Calculated properties

Crystal & Symmetry & System & Method & Result \\
\hline
IrRh2Sn & I4/mmm & +3.6% uniaxial strain along [001], other dimensions held & MACE-MPA-0 (machine-learned potential) & strain energy per atom 20.17 meV per atom; longitudinal stress in uniaxial tension (+) or compression (−) 11.10 GPa \\
GaAl2InO6 & R3 & +1.5% shear strain between [1-100] and [0001] & PET-OMat-S (machine-learned potential) & strain energy per atom 0.581 meV per atom; tangential stress 1.235 GPa \\
SnSi$_2$Ge$_3$ & #119 & -3% biaxial strain in the (001) plane & PET-OMAD-S (machine-learned potential) & strain energy per atom 13.69 meV per atom; average in-plane stress (tensile positive) -3.263 GPa \\
NiAs2 & C2/c & +3% uniaxial strain along [001], other dimensions held & PBE & strain energy per atom 13.61 meV per atom; longitudinal stress in uniaxial tension (+) or compression (−) 7.656 GPa \\